Calculated properties

## InGa2AsSb2 (No. 6), neutral vacancy on the gallium sublattice (site 1 of 4), 24-atom cell, μ_i = μ_i(pure element)
PET-OMat-S (machine-learned potential) results
defect formation enthalpy ΔH_f: 1.8 eV

## Fe-Pt-Mn-Ni compound Fe3Pt6Mn2Ni (No. 12)
DFT-PBEsol results
remark: not the ground state
B_0: 215 GPa

## lanthanum palladium germanide LaPd4Ge2 (No. 136), aluminum-on-germanium substitution, on 1 of 8 sublattice sites
DFT (r2SCAN) results
a: 7.958 Å
length of lattice vector c: 3.922 Å
average nearest-neighbor distance at the 6-coordinate dopant site: 2.535 Å
lattice volume change on a per-atom basis: 0.000 %

## rubidium thallium sulfide RbTlS (No. 12), (1 1 0)-oriented surface, 12.6 Å thick
HISS results
theoretical lowest direct bandgap: 2.116 eV

## Y-Cu compound Y3Cu (No. 123), (1 1 0)-oriented surface, 9.8 Å thick
r2SCAN+SOC results
remark: doubtful: it includes the strain energy of another functional's geometry
surface formation energy: 1.0 J/m^2

## α-Mg2C3, zinc-on-carbon substitution (2-fold site), on 1 of 24 sublattice sites
DD-RSH-CAM results
theoretical maximum gap around the Fermi energy: 1.346 eV
theoretical highest occupied to lowest unoccupied eigenvalue gap: 0.000 eV
total magnetization of the cell: 2 μ_B
largest atomic spin magnetic moment: 0.295 μ_B

## Sr8Sb5Te (No. 82), neutral vacancy on the strontium sublattice (site 2 of 2), calculated in a cell of 28 atoms
DFT-PBEsol results
near-Fermi-level density of states (DOS, window half-width ≈ 0.4 eV): 0.639 states/eV per atom

## Hf-Nb-Zn compound Hf2Nb2Zn (No. 139), (1 1 0)-oriented surface, 4.7 Å thick
HSEsol results
remark: doubtful
electron work function: 4.4 eV

## Pd-Sn compound Pd3Sn4 (No. 166)
SevenNet-0 (machine-learned potential) results
remark: without LO-TO splitting
highest phonon wavenumber at q = 0 (without LO–TO splitting): 150 cm-1

## FeRh2S4 (I41/amd), Ni substituting for Fe, 1 in 4
DFT-PBEsol results
near-Fermi-level density of states (DOS, window half-width ≈ 0.4 eV): 0.527 states/eV per atom

## kesterite Cu2ZnGeTe4, cadmium-on-copper substitution (site 2 of 2), x_Cd = 25%
DFT (r2SCAN) results
optical reflectivity at a wavelength of 589 nm: 29.12 %
optical constant n at 589 nm: 3.155
optical constant n at 193 nm: 1.568
193 nm extinction coefficient: 2.150

## BiSb3Se6 (No. 8)
hybrid DFT (HSE06) results
theoretical maximum gap around the Fermi energy: 0.453 eV
theoretical highest occupied to lowest unoccupied eigenvalue gap: 0.453 eV

## ordered MgSe0.25Te0.75 (No. 160), (11-20)-oriented surface, 6.7 Å thick
PBEsol+D3(BJ) results
remark: doubtful: it includes the strain energy of another functional's geometry
surface formation energy: 0.6 J/m^2

## Fe3Si (P63/mmc), (0001) surface, 8.1 Å film
hybrid DFT (HSE06) results
near-Fermi-level density of states (DOS, window half-width ≈ 0.2 eV): 0.353 states/eV per atom
DOS spin polarization near E_F: -44.93 %
largest atomic spin magnetic moment: 2.981 μ_B

## Hf5S5Se3Te2 (No. 8), neutral tellurium-on-selenium antisite (site 3 of 3), calculated in a cell of 30 atoms
rVV10 results
near-Fermi-level density of states (DOS, window half-width ≈ 0.4 eV): 0.169 states/eV per atom

## In3N2P (No. 1), germanium-on-nitrogen substitution (site 3 of 4), on 1 of 8 sublattice sites
DFT (r2SCAN) results
a: 3.708 Å
b: 6.307 Å
length of lattice vector c: 10.21 Å
average nearest-neighbor distance at the 4-coordinate dopant site: 2.559 Å
lattice volume change on a per-atom basis: 5.056 %

## yttrium ruthenium germanide Y3Ru2Ge4 (No. 12)
vdW-DF results
remark: doubtful: it includes the strain energy of another functional's geometry
formation energy per atom: -0.7 eV/atom

## ordered Mg0.75Zn0.25O (No. 44), (1 0 0)-oriented surface, 7.0 Å thick
r2SCAN+D3(BJ) results
electron affinity: 2.4 eV

## copper zirconium telluride Cu2ZrTe3 (No. 12), phosphorus-on-tellurium substitution (next to 2 Cu and 2 Zr), on 1 of 12 sublattice sites
DFT-PBEsol results
remark: doubtful: it relaxed to a cell whose proportions differ from the given one's by over 8%
ΔE_sub: 0.5 eV

## Y-In-Al compound Y5InAl2 (No. 69), neutral yttrium-on-indium antisite, calculated in a cell of 32 atoms
DFT-PBEsol results
near-Fermi-level density of states (DOS, window half-width ≈ 0.4 eV): 1.264 states/eV per atom

## Ba3Ca (P4/mmm), (110) surface, 13.5 Å film
PET-OMAD-S (machine-learned potential) results
surface formation energy: 0.2 J/m^2

## copper zirconium bromide CuZrBr6 (No. 5)
HISS results
theoretical highest occupied to lowest unoccupied eigenvalue gap: 2.378 eV
largest atomic spin magnetic moment: 0.598 μ_B

## hexagonal Gd2O3 (No. 164), sodium-on-gadolinium substitution, x_Na = 25%
DFT (LDA) results
theoretical maximum gap around the Fermi energy: 2.251 eV
theoretical highest occupied to lowest unoccupied eigenvalue gap: 0.000 eV
experimental value: undoped Gd2O3 (Ia-3): band gap 5.2 eV

## francium gold bromide Fr5AuBr4 (No. 69), selenium-on-bromine substitution (site 2 of 2), on 1 of 12 sublattice sites
DFT (r2SCAN) results
ΔE_sub: 3.0 eV